Calculated properties

Q: What does optB86b-vdW on r2SCAN geometries give for Au dissolved in Ti₂N [P4₂/mnm] (chemical potentials bounded by the elemental phases or spontaneous vacancy formation, competing compounds not considered) (remark: not checked against measurements)?
A: The equilibrium activation energy for diffusion by the interstitial mechanism, relative to its most stable site (Ti-rich limit) is 1.45 eV and the equilibrium activation energy for diffusion by the interstitial mechanism, relative to its most stable site (N-rich limit) is 3.40 eV.

Q: What does optB86b-vdW on r2SCAN geometries give for Fe dissolved in TiN [Fm3̄m] (chemical potentials bounded by the elemental phases or spontaneous vacancy formation, competing compounds not considered) (remark: not checked against measurements)?
A: The equilibrium activation energy for diffusion by the interstitial mechanism, relative to its most stable site (Ti-rich limit) is 4.05 eV and the equilibrium activation energy for diffusion by the interstitial mechanism, relative to its most stable site (N-rich limit) is 6.57 eV.

Q: What does optB86b-vdW on r2SCAN geometries give for Cu dissolved in Ti₅Si₃ [P6₃/mcm] (chemical potentials bounded by the elemental phases or spontaneous vacancy formation, competing compounds not considered) (remark: not checked against measurements)?
A: The equilibrium activation energy for diffusion by the interstitial mechanism, relative to its most stable site (Ti-rich limit) is 1.34 eV and the equilibrium activation energy for diffusion by the interstitial mechanism, relative to its most stable site (Si-rich limit) is 0.96 eV.

Task: estimate the PBEsol on r2SCAN geometries result for Ru dissolved in Nb₄N₃ [I4/mmm] (chemical potentials bounded by the elemental phases or spontaneous vacancy formation, competing compounds not considered) (remark: not checked against measurements).
Answer: equilibrium activation energy for diffusion by the interstitial mechanism, relative to its most stable site (Nb-rich limit) 6.54 eV and equilibrium activation energy for diffusion by the interstitial mechanism, relative to its most stable site (N-rich limit) 8.58 eV